{"formula": "ScTe4", "case": "(100) surface slab, about 13 Å thick, with Se for the outermost Te", "xc": "r²SCAN", "ionization potential [eV]": 5.62}
{"formula": "CaSnTeO6", "sg": "P312", "case": "(11-20) surface, 7.9 Å film", "xc": "r²SCAN+D3(BJ)-ATM", "ionization potential [eV]": 7.19}
{"formula": "BeZn4S5", "sg": "I-4m2", "case": "(100) surface, 5.6 Å film", "xc": "r²SCAN", "ionization potential [eV]": 6.17}
{"formula": "LiSrBi", "sg": "Pnma", "case": "(100) surface, 16.2 Å film", "xc": "HSEsol", "ionization potential [eV]": 4.01}
{"formula": "BaCa2P2", "sg": "P-3m1", "case": "(10-11) surface, 3.6 Å film", "xc": "HSE", "ionization potential [eV]": 3.54}
{"formula": "artroeite (H2PbAlO2F3)", "case": "(010) surface, 11.6 Å film", "xc": "HSE12+SOC", "ionization potential [eV]": 8.00}
{"formula": "Sc4CSn2", "sg": "I4/mmm", "case": "(001) surface, 7.4 Å film", "xc": "HSE", "ionization potential [eV]": 3.89}
{"formula": "K2OsBr6", "sg": "C2/m", "case": "(001) surface, 11.9 Å film", "xc": "HSE", "ionization potential [eV]": 6.02}
{"formula": "ordered MgSn0.5Si0.5P2", "sg": "I-4", "case": "(100) surface, 5.8 Å film", "xc": "r²SCAN", "ionization potential [eV]": 5.17}
{"formula": "Be2ZnTe3", "sg": "Cc", "case": "(010) surface, 12.2 Å film", "xc": "HSE", "ionization potential [eV]": 5.67}
{"formula": "Zn2HfO4", "sg": "Pbam", "case": "(010) surface, 14.4 Å film", "xc": "LDA", "ionization potential [eV]": 6.27}
{"formula": "CaY2Se4", "sg": "Imma", "case": "(110) surface, 11.6 Å film", "xc": "HSEsol+SOC", "ionization potential [eV]": 5.74}
{"formula": "Hf2TiS6", "case": "two-dimensional structure", "xc": "GGA-PBEsol", "ionization potential [eV]": 6.10}
{"formula": "Pb3SSeTe", "sg": "P2_1/m", "case": "(110) surface, 7.7 Å film", "xc": "mBEEF", "ionization potential [eV]": 5.00}
{"formula": "Te2O3F2", "sg": "P-1", "case": "two-dimensional structure, 2 layers", "xc": "LDA", "ionization potential [eV]": 7.53}
{"formula": "ordered Cd0.25Zn0.75Se0.5Te0.5", "sg": "Cm", "case": "(010) surface, 10.5 Å film", "xc": "mBEEF", "ionization potential [eV]": 5.87}
{"formula": "La2Ti2O7", "case": "(110) film, about 12 Å thick (on the ordered crystal's own axes)", "xc": "GGA-PBEsol", "ionization potential [eV]": 6.12}
{"formula": "ScInS3", "sg": "Cmc2_1", "case": "two-dimensional structure, 2 layers", "xc": "LDA", "ionization potential [eV]": 6.60}
{"formula": "ordered Ga0.4Al0.6As", "sg": "Cm", "case": "(010) surface, 8.0 Å film", "xc": "GGA-PBEsol", "ionization potential [eV]": 5.23}
{"formula": "Sr2GaSbP", "sg": "P2_1/m", "case": "(010) surface, 4.4 Å film", "xc": "HSE12", "remark": "doubtful: this k-mesh is coarse for a metal", "ionization potential [eV]": 3.56}
{"formula": "ordered Mg0.2Cd0.4Zn0.4S", "sg": "Imm2", "case": "(010) surface, 7.9 Å film", "xc": "r²SCAN", "ionization potential [eV]": 6.30}
{"formula": "ordered AlP0.5As0.5", "sg": "Pmn2_1", "case": "(100) surface, 9.8 Å film", "xc": "GGA-PBEsol", "ionization potential [eV]": 5.62}
{"formula": "silver indium ditelluride (AgInTe2)", "sg": "Pna2_1", "case": "(010) surface, 13.6 Å film", "xc": "r²SCAN+D3(BJ)-ATM", "ionization potential [eV]": 5.29}
{"formula": "ordered Cd0.2Hg0.8Se0.8Te0.2", "sg": "I-4m2", "case": "(100) surface, 4.4 Å film", "xc": "HSE", "ionization potential [eV]": 5.66}
{"formula": "KMnF3", "case": "(100) film, about 9 Å thick, with H for the outermost F", "xc": "r²SCAN", "ionization potential [eV]": 4.28}
{"formula": "TaWReS6", "case": "two-dimensional structure", "xc": "r²SCAN", "ionization potential [eV]": 5.86}
{"formula": "ordered Sn0.5Ge0.5O2", "sg": "C2/m", "case": "(001) surface, 22.3 Å film", "xc": "GGA-PBEsol", "ionization potential [eV]": 8.28}
{"formula": "ordered In0.5Al0.5Sb", "sg": "R3m", "case": "(11-20) surface, 9.0 Å film", "xc": "GGA-PBEsol", "ionization potential [eV]": 4.77}
{"formula": "SrCuBiS3", "sg": "P21/m", "case": "(010) surface, 7.9 Å film", "xc": "r²SCAN", "ionization potential [eV]": 4.48}
{"formula": "Ba2CN2Br2", "sg": "C2/m", "case": "(010) surface, 9.2 Å film", "xc": "LDA", "ionization potential [eV]": 4.88}
{"formula": "KAsSeO6", "sg": "P312", "case": "(11-20) surface, 4.8 Å film", "xc": "r²SCAN", "ionization potential [eV]": 6.96}
{"formula": "W2TiSiC4", "sg": "P3m1", "case": "(11-20) surface, 8.0 Å film", "xc": "optPBE-vdW", "ionization potential [eV]": 4.68}